At the r2SCAN level, TaNi6In [P4/mmm] shows a plasma energy of 2.32 eV, a root-mean-square Fermi velocity of 4.53 ×10⁵ m/s, a ρλ of 44.6 ×10⁻¹⁶ Ω m², a minimum plasma frequency of 2.22 eV, a max. plasma freq. of 2.37 eV and a product of bulk resistivity and mean free path (ρ0λ) along the optimal axis of 42.5 ×10⁻¹⁶ Ω m². According to r2SCAN+U, Ac2BiNiO6 [C2/m] has a plasma energy of 1.11 eV, a root-mean-square Fermi velocity of 2.25 ×10⁵ m/s, a ρλ of 107 ×10⁻¹⁶ Ω m², a minimum plasma frequency of 0.99 eV, a max. plasma freq. of 1.21 eV and a product of bulk resistivity and mean free path (ρ0λ) along the optimal axis of 94.1 ×10⁻¹⁶ Ω m². According to r2SCAN, La3Ni2Sn7 [Cmmm] has a plasma energy of 3.25 eV, a root-mean-square Fermi velocity of 5.47 ×10⁵ m/s, a ρλ of 27.5 ×10⁻¹⁶ Ω m², a minimum plasma frequency of 2.31 eV, a max. plasma freq. of 3.98 eV and a product of bulk resistivity and mean free path (ρ0λ) along the optimal axis of 18.9 ×10⁻¹⁶ Ω m². According to r2SCAN, FeNiPdPt [I-4m2] has a plasma energy of 5.71 eV, a root-mean-square Fermi velocity of 4.20 ×10⁵ m/s, a ρλ of 9.42 ×10⁻¹⁶ Ω m², a minimum plasma frequency of 5.58 eV, a max. plasma freq. of 5.94 eV and a product of bulk resistivity and mean free path (ρ0λ) along the optimal axis of 8.18 ×10⁻¹⁶ Ω m². According to r2SCAN, Mo3Mn3B8 [Pmm2] has a plasma energy of 3.50 eV, a root-mean-square Fermi velocity of 3.48 ×10⁵ m/s, a ρλ of 15.4 ×10⁻¹⁶ Ω m², a minimum plasma frequency of 1.32 eV, a max. plasma freq. of 4.32 eV and a product of bulk resistivity and mean free path (ρ0λ) along the optimal axis of 10.6 ×10⁻¹⁶ Ω m². According to r2SCAN, Y3FeAl3Ge2 [P-62m] has a plasma energy of 0.36 eV, a root-mean-square Fermi velocity of 1.64 ×10⁵ m/s, a ρλ of 748 ×10⁻¹⁶ Ω m², a minimum plasma frequency of 0.32 eV, a max. plasma freq. of 0.44 eV and a product of bulk resistivity and mean free path (ρ0λ) along the optimal axis of 499 ×10⁻¹⁶ Ω m². According to r2SCAN, Mg2 Mn1 N4 V1 [Pmn21] has a plasma energy of 1.99 eV, a root-mean-square Fermi velocity of 3.26 ×10⁵ m/s, a ρλ of 41.9 ×10⁻¹⁶ Ω m², a minimum plasma frequency of 0.30 eV, a max. plasma freq. of 2.49 eV and a product of bulk resistivity and mean free path (ρ0λ) along the optimal axis of 25.4 ×10⁻¹⁶ Ω m². According to r2SCAN, Ni1 Pd4 Pt1 [C2/m] has a plasma energy of 5.71 eV, a root-mean-square Fermi velocity of 4.13 ×10⁵ m/s, a ρλ of 7.99 ×10⁻¹⁶ Ω m², a minimum plasma frequency of 4.86 eV, a max. plasma freq. of 6.52 eV and a product of bulk resistivity and mean free path (ρ0λ) along the optimal axis of 6.10 ×10⁻¹⁶ Ω m². According to r2SCAN, Au4 Ga4 La3 [Immm] has a plasma energy of 4.02 eV, a root-mean-square Fermi velocity of 4.75 ×10⁵ m/s, a ρλ of 15.3 ×10⁻¹⁶ Ω m², a minimum plasma frequency of 2.80 eV, a max. plasma freq. of 4.65 eV and a product of bulk resistivity and mean free path (ρ0λ) along the optimal axis of 11.0 ×10⁻¹⁶ Ω m². According to r2SCAN, As2 Ir1 Th2 [P63/mmc] has a plasma energy of 2.59 eV, a root-mean-square Fermi velocity of 3.15 ×10⁵ m/s, a ρλ of 24.2 ×10⁻¹⁶ Ω m², a minimum plasma frequency of 2.34 eV, a max. plasma freq. of 2.70 eV and a product of bulk resistivity and mean free path (ρ0λ) along the optimal axis of 21.9 ×10⁻¹⁶ Ω m². According to r2SCAN, Ce1 Ir1 O6 Ra2 [Fm-3m] has a plasma energy of 1.84 eV, a root-mean-square Fermi velocity of 2.27 ×10⁵ m/s, a ρλ of 34.0 ×10⁻¹⁶ Ω m² and a transport spin polarization of -100 %. At the r2SCAN level, Si3 Sn1 Sr2 Zn4 [P-4m2] shows a plasma energy of 4.42 eV, a root-mean-square Fermi velocity of 9.42 ×10⁵ m/s, a ρλ of 26.1 ×10⁻¹⁶ Ω m², a minimum plasma frequency of 1.24 eV, a max. plasma freq. of 5.34 eV and a product of bulk resistivity and mean free path (ρ0λ) along the optimal axis of 18.2 ×10⁻¹⁶ Ω m². According to r2SCAN, Zr4BS3 [Cmmm] has a plasma energy of 3.67 eV, a root-mean-square Fermi velocity of 4.85 ×10⁵ m/s, a ρλ of 19.6 ×10⁻¹⁶ Ω m², a minimum plasma frequency of 2.59 eV, a max. plasma freq. of 5.05 eV and a product of bulk resistivity and mean free path (ρ0λ) along the optimal axis of 11.8 ×10⁻¹⁶ Ω m². According to r2SCAN+rVV10, Ba4 Cu1 Zn1 [P4/mmm] has a plasma energy of 2.87 eV, a root-mean-square Fermi velocity of 3.58 ×10⁵ m/s, a ρλ of 23.2 ×10⁻¹⁶ Ω m², a minimum plasma frequency of 2.05 eV, a max. plasma freq. of 3.20 eV and a product of bulk resistivity and mean free path (ρ0λ) along the optimal axis of 19.0 ×10⁻¹⁶ Ω m². According to r2SCAN, Be13 La1 [Fm-3c] has a plasma energy of 3.94 eV, a root-mean-square Fermi velocity of 5.51 ×10⁵ m/s and a ρλ of 18.9 ×10⁻¹⁶ Ω m². According to r2SCAN, C2 Hf4 N1 Zn1 [R-3m] has a plasma energy of 3.11 eV, a root-mean-square Fermi velocity of 4.91 ×10⁵ m/s, a ρλ of 26.1 ×10⁻¹⁶ Ω m², a minimum plasma frequency of 2.49 eV, a max. plasma freq. of 3.37 eV and a product of bulk resistivity and mean free path (ρ0λ) along the optimal axis of 22.4 ×10⁻¹⁶ Ω m².